Calculated properties

Sc4SeS2 (R-3m); PBEsol; near-Fermi-level density of states (DOS, window half-width ≈ 0.2 eV) 0.613 states/eV per atom
La2PdCu (P4/mmm); PET-OMAD-S (machine-learned potential); B0 67 GPa
Sn4Zn4Te3Se5 (Cmm2); TASK; near-Fermi-level density of states (DOS, window half-width ≈ 0.4 eV) 0.068 states/eV per atom
HgTl2PbBr4 (C2/m); rev-vdW-DF2; me* 0.33 m0
Hf4FeZn3 (P4/mmm), ferromagnetic configuration; HSE12s; calculated bandgap 0.00 eV
Au2CuIn (P4/mmm), lattice fixed to that of Ni2CuIn; PBEsol (remark: doubtful); Fermi-surface average of vF 12.52 10⁵ m/s
YAl (Cmcm); HSE06 (remark: doubtful: it relaxed to a cell whose proportions differ from the given one's by over 8%); calculated bandgap 0.00 eV
Zr4NiIrGe2Si2 (Cm); PET-OMat-S (machine-learned potential); Hill-averaged shear modulus GH 81.05 GPa; Young's modulus E in the Hill approximation 206.2 GPa; Hill-averaged Poisson ratio 0.272; aggregate compressional wave velocity VP 5.702 km s⁻¹; transverse wave speed cT in a polycrystalline solid 3.191 km s⁻¹; Debye temperature (elastic) 410.9 K